First-principles data

PBEsol predicts that Sr2AgCuS4 [C2/m] has a formation energy from the elements of -1.05 eV atom⁻¹.

r²SCAN+rVV10 gives ordered Ga$_{0.5}$Al$_{0.5}$Sb [I$\bar{4}$2d, No. 122] a formation energy from the elements of -0.22 eV atom⁻¹.

PET-OMat-S (machine-learned potential) predicts that Sc$_{3}$Co$_{2}$Ga [P4/mmm, No. 123] has a formation energy from the elements of -0.46 eV atom⁻¹.

PBEsol gives W5Ru3 [P-4m2] a formation energy from the elements of 0.10 eV atom⁻¹.

SCAN gives Ta4GaC2As [P-6m2] a formation energy from the elements of -0.55 eV atom⁻¹.

PBEsol predicts that Zr$_{2}$N [R$\bar{3}$m, No. 166] has a formation energy from the elements of -1.32 eV atom⁻¹.

PET-OMat-S+D3(BJ) (machine-learned potential) predicts that BaCaPBr [R3m] has a formation energy from the elements of -1.68 eV atom⁻¹.

BEEF-vdW predicts that LaPdAgGa$_{2}$ [I$\bar{4}$m2, No. 119] has a formation energy from the elements of -0.56 eV atom⁻¹.

mBEEF predicts that Mo$_{2}$AlRh [Pmm2, No. 25] (remark: doubtful: it includes the strain energy of another functional's geometry) has a formation energy from the elements of -0.23 eV atom⁻¹.

r²SCAN+D3(BJ) predicts that AgZrSe2 [P-3m1] has a formation energy from the elements of -1.02 eV atom⁻¹.

PBEsol predicts that TaNb5N6 [P-6m2] has a formation energy from the elements of -1.31 eV atom⁻¹.

TM predicts that BaVNiP$_{2}$ [I$\bar{4}$m2, No. 119] (remark: doubtful: it includes the strain energy of another functional's geometry) has a formation energy from the elements of -0.91 eV atom⁻¹.

PBEsol predicts that PrMnSi [P4/nmm] has a formation energy from the elements of -0.50 eV atom⁻¹.

PET-OMAD-S (machine-learned potential) gives LuSc2AlN4 [R3m] a formation energy from the elements of -1.73 eV atom⁻¹.

BLYP gives PtIr$_{3}$Ge$_{2}$Si$_{2}$ [Amm2, No. 38] (remark: doubtful: it includes the strain energy of another functional's geometry) a formation energy from the elements of -0.10 eV atom⁻¹.

rVV10 gives WVS₃Se [P3m1, No. 156] a formation energy from the elements of -0.83 eV atom⁻¹.